Calculated properties

Within r2SCAN molecular dynamics, the recoil ejection of F from the surface of m-ZrO2(-111) fluorinated to 18.0 F atoms/nm² (one trajectory, outermost F atom with 1 F-Zr bond to the surface given 8.559 eV at 25° from the outward surface normal, random unshadowed azimuth, cell area 1.33 nm², T = 0 K) is found to have an outward normal displacement of F at t = 6.96 fs of 0.56 Å, an outward normal displacement of F at t = 13.69 fs of 1.02 Å, an outward normal displacement of F at t = 22.81 fs of 1.52 Å, an outward normal displacement of F at t = 34.98 fs of 2.05 Å and an outward normal displacement of F at t = 48.66 fs of 2.55 Å.